At the HSE06 level, Ag1 Ga1 Ni1 Sc1 (space group P-6m2) (remark: doubtful: it includes the strain energy of another functional's geometry) shows a formation enthalpy of -0.43 eV atom⁻¹.

At the PBEsol level, Au1 Pd2 Sn1 (space group Pmmm) shows a DOS near EF (about ±0.4 eV) of 0.502 states/eV per atom.

According to HSE06, Hg2 Mg1 Te5 Zn2 (space group C2) has an atomic volume of 32.4 Å^3/atom.

At the PBEsol level, Be1 Ge2 P4 Sn1 (space group I-4) shows a DOS near EF (about ±0.2 eV) of 0.514 states/eV per atom.

According to PBEsol, Pb2AlNbO6 (space group Fm-3m) has a calculated smallest valence-to-conduction band gap at the same k-point of 2.607 eV.

According to PBEsol, As1 In3 Sb2 (space group P-3m1) (P3m1-type order, 33% pairs of dissimilar atoms) (remark: doubtful: a label or description may not fit the structure that was computed) has a formation enthalpy of -0.01 eV atom⁻¹.

At the PBEsol level, KNaPuCl6 (space group Cm) (+2% biaxial strain in the (001) plane) shows a magnetic moment of 0.44 Bohr magnetons per atom.

At the PBEsol level, Ga1 Mn1 Nb1 Ru1 (space group F-43m) ((001) in-plane biaxial strain of -4.5%, no out-of-plane cell relaxation) shows an average distance from each atom to its closest neighbor of 2.536 Å, a minimum distance from Nb to its nearest neighbors of 2.536 Å and a largest Nb–ligand distance in the first coordination shell of 2.536 Å.

According to PBEsol, Gd2Mn2O7 (space group C2/m) has a formation enthalpy of -2.44 eV atom⁻¹.

As measured, unstrained HgCl2 (Pnma) has a band gap of 4.4 eV. According to evGW0@r2SCAN, HgCl2 (space group Pnma) (+3% biaxial strain in the (100) plane) has a calculated VBM–CBM gap of 6.02 eV.

At the PBEsol level, CuAuLi8 (space group I41/a) (-1% biaxial strain in the (001) plane) shows an atomic volume of 15.7 Å^3/atom.

According to HSE06, Au2 La1 (space group Cmmm) has a DOS near EF (about ±0.4 eV) of 0.611 states/eV per atom.